Computed values

DFT-r2SCAN gives Au₉CdIn₂ in P3̄m1 a volume of 18.3 Å³ per atom.
DFT-HSE06 gives MgNiAgIn in F4̄3m a volume of 16.6 Å³ per atom.
DFT (LDA) predicts that Pt₈NiAg in P2/m has a net moment of 0.08 μB per atom.
In experiments on LiMgN (F-43m), a = 4.97 Å (filled zincblende). In experiments on LiMgN (antifluorite type), the density is 2.41 g/cm³. DFT-PBEsol predicts that half-Heusler lithium magnesium nitride has a density of 2.456 g/cm³, a mean distance to the nearest neighbour of 2.150 Å, a lattice constant a of 4.965 Å and a mean distance from the N site to its 8 nearest neighbours of 2.150 Å.
DFT-PBEsol predicts that Sc₂MnIr₂Sn in P3̄m1 has an elastic constant C13 of 82.95 GPa, an elastic constant C33 of 242.8 GPa, an elastic constant C44 of 36.80 GPa, a largest spin moment on one atom of 3.590 μB, a Poisson's ratio (Hill average) of 0.356 and a longitudinal speed of sound in a polycrystal of 4.274 km/s.
LDA+SOC predicts that MgTiRuIr in F4̄3m ((111)-plane biaxial strain: -1%) has a calculated band gap of 0.00 eV.
HISS predicts that Ta₂Mo₅ in I4/mmm has a calculated band gap of 0.00 eV.
PET-MAD-S 1.6 (machine-learned potential) gives Sn5Ge4Si in Imm2 (+2.25% shear strain between [001] and [100]) (remark: without LO-TO splitting) a top optical phonon of 337 cm⁻¹.
DFT-PBEsol predicts that Ti₃Pt₂Si in P4/mmm (at the lattice parameters of Ti₃Pt₂Ga) has a density of states within about 0.2 eV of the Fermi level of 0.911 states/eV per atom.
In experiments on unstrained ZnTiO3 (R-3), the static permittivity is 19 (ceramic, at 10 GHz). DFT-PBEsol predicts that LN-type zinc metatitanate (-0.8% strain applied along the [11̄00] axis) has a static permittivity of 36.6.
DFT-PBEsol predicts that Ba₂AuIn₃ in Cm has a lowest optical phonon at the zone centre (negative if imaginary) of 43.00 cm⁻¹.
DFT-r2SCAN predicts that silver zinc phosphate in I4̄ ((001)-plane biaxial strain: -0.8%) has a lowest optical phonon at the zone centre (negative if imaginary) of 78.12 cm⁻¹, a mean electronic relative permittivity of 2.901, a long-wavelength refractive index (mean over directions) of 1.703 and a birefringence (extraordinary less ordinary index) of -0.006.
PBEsol+SOC gives Cs₂KCuF₆ in Fm3̄m a largest spin moment on one atom of 1.069 μB and a largest orbital moment on one atom, in size of 0.096 μB.
vdW-DF-C09 predicts that Cu3As in P6322 has a density of states within about 0.2 eV of the Fermi level of 0.420 states/eV per atom.
DFT-PBEsol predicts that In3Al2Sb3As2 in R3m has a lowest optical phonon at the zone centre (negative if imaginary) of 26.39 cm⁻¹.
PET-MAD-S 1.6 (machine-learned potential) gives Cu₂Al₃ in P3̄m1 a volume of 14.6 Å³ per atom.
GFN1-xTB (tight binding) predicts that TiSi₄C₅ in P3m1 has a calculated smallest direct gap of 0.916 eV.
DFT-r2SCAN predicts that ordered NaInTe₀.₅Se₁.₅ in C2 (at the lattice parameters of Ag₂In₂TeSe₃) (remark: without LO-TO splitting) has a top optical phonon of 245 cm⁻¹.
DFT-HSE06 gives AuAsTe₄ in C2/m (under 1.5 GPa) a calculated band gap of 0.00 eV.
DFT-PBEsol gives Pb₃S₂Se in C2/c an energy of formation of -0.55 eV per atom.
DFT-r2SCAN predicts that CuGaSiSe₄ in I4̄ has a volume of 23.3 Å³ per atom.
DFT-HSE06 predicts that Zn3CoN in P4/mmm has a density of states within about 0.4 eV of the Fermi level of 0.233 states/eV per atom, a spin polarisation near the Fermi level of -6.78 % and a largest spin moment on one atom of 1.222 μB.
DFT-PBEsol predicts that YPdAs in F-43m (remark: without LO-TO splitting) has a top optical phonon of 191 cm⁻¹.
MACE-MPA-0 (machine-learned potential) predicts that Hg6SSe2Te3 in Pm (remark: without LO-TO splitting) has a top optical phonon of 211 cm⁻¹.